DFT results

Compound  Symmetry  Case  Method  Remark  Result
PdZrGeSi  No. 31  -  HSE12s  -  atomic volume 16 Å³ per atom
PbOsNbLi  No. 216  -  DFT (LDA)  doubtful  average high-frequency dielectric constant 27.92; static refractive index n(0) averaged over directions 5.284
Co4MnSc  No. 216  -  GAM  -  enthalpy of formation -0.1 eV atom⁻¹
NbLaBa2O6  No. 12  -1% [100] uniaxial strain  LC-ωPBE  -  lowest ω_opt(Γ) (< 0 if imaginary) 62.22 cm^-1